Compound; Space group; Functional; Volume [Å³ per atom]
CaIn₂Se₄; Fd3̄m, #227; DFT-r2SCAN; 29